First-principles data

formula & symmetry & case & method & remark & result \\
\hline
delafossite PdCoO2 & R-3m & (11-20) surface, 7.2 Å film & PBEsol & - & density of electronic states g(E) within roughly 0.2 eV on either side of the Fermi level 0.676 states/eV per atom \\
trigonal AsIn$_3$NSb & P3m1, no. 156 & - & r²SCAN & - & density of electronic states g(E) within roughly 0.2 eV on either side of the Fermi level 0.171 states/eV per atom \\
trigonal ordered Hf$_{0.5}$Ti$_{0.5}$N (10$\bar{1}$0) & P$\bar{3}$m1, no. 164 & 10.5 Å film & LDA & - & density of electronic states g(E) within roughly 0.2 eV on either side of the Fermi level 0.432 states/eV per atom \\
tetragonal MoNTi (110) & I4$_1$md, no. 109 & 4.4 Å film & optB88-vdW & - & density of electronic states g(E) within roughly 0.2 eV on either side of the Fermi level 0.963 states/eV per atom \\
cubic AgLi$_2$Sn (110) & Fm$\bar{3}$m, no. 225 & 6.9 Å film & PBE & - & density of electronic states g(E) within roughly 0.2 eV on either side of the Fermi level 0.413 states/eV per atom \\
Ni3Fe & - & (111) film, about 10 Å thick, with Co for the outermost Ni & LDA (VWN) & - & density of electronic states g(E) within roughly 0.2 eV on either side of the Fermi level 1.044 states/eV per atom; highest spin moment of any atom 2.834 μB \\
cubic PdPtSi (110) & F$\bar{4}$3m, no. 216 & 4.1 Å film & PBE & - & density of electronic states g(E) within roughly 0.2 eV on either side of the Fermi level 0.427 states/eV per atom \\
tetragonal BaPtSi$_3$ (100) & I4mm, no. 107 & 8.8 Å film & r²SCAN & doubtful & density of electronic states g(E) within roughly 0.2 eV on either side of the Fermi level 0.359 states/eV per atom \\
HfTiSi2 & Pmn21 & - & PBE & - & density of electronic states g(E) within roughly 0.2 eV on either side of the Fermi level 0.270 states/eV per atom \\
CsCl-type AlRu (110) & - & 8.5 Å film & RPBE & - & density of electronic states g(E) within roughly 0.2 eV on either side of the Fermi level 0.871 states/eV per atom \\
monoclinic Se$_4$SnZr & P2/m, no. 10 & - & LDA & - & density of electronic states g(E) within roughly 0.2 eV on either side of the Fermi level 0.261 states/eV per atom \\
orthorhombic CoHfIrSi$_2$ & Cmme, no. 67 & - & PBEsol & - & density of electronic states g(E) within roughly 0.2 eV on either side of the Fermi level 0.456 states/eV per atom; spin polarization P close to the Fermi level 6.02 %; highest spin moment of any atom 0.191 μB \\